Simulation summary

intermetallic AuAgLi2 in #225 by PET-OMAD-S (machine-learned potential) -> shear modulus (Hill average) 16.20 GPa, Young's modulus (Hill average) 44.52 GPa, elastic constant C11 62.72 GPa, elastic constant C12 57.29 GPa, elastic constant C44 41.86 GPa, Poisson's ratio (Hill average) 0.374